First-principles data

- orthorhombic KIO2F2 [Pca2_1]: r2SCAN upper bound on the polarization switching barrier 203 meV atom⁻¹, potential-well depth of the polar phase (upper limit) 103 meV atom⁻¹, ideal polarisation reversal field (upper limit) 88.3 MV/cm
- orthorhombic NaLi2AsO4 [Pmn2_1]: r2SCAN upper bound on the polarization switching barrier 107 meV atom⁻¹, potential-well depth of the polar phase (upper limit) 107 meV atom⁻¹, excess energy of the non-polar reference phase over the polar crystal 107 meV atom⁻¹
- trigonal AgAlS2 [P3m1]: r2SCAN upper bound on the polarization switching barrier 52.9 meV atom⁻¹
- orthorhombic ordered CaSn0.5Ge0.5N2 [Pmn2_1]: r2SCAN upper bound on the polarization switching barrier 120 meV atom⁻¹, potential-well depth of the polar phase (upper limit) 120 meV atom⁻¹, excess energy of the non-polar reference phase over the polar crystal 120 meV atom⁻¹